| compound | space group | functional | elastic constant C12 [GPa] | elastic constant C44 [GPa] | maximum local spin moment [Bohr magnetons] | Poisson's ratio from the Hill-averaged bulk and shear moduli | aggregate compressional wave velocity VP [km s⁻¹] | polycrystalline transverse sound velocity [km s⁻¹] |
|---|---|---|---|---|---|---|---|---|
| ZnPtRhMn | F-43m, No. 216 | PBEsol | 173.5 | 125.4 | 3.510 | 0.319 | 4.974 | 2.564 |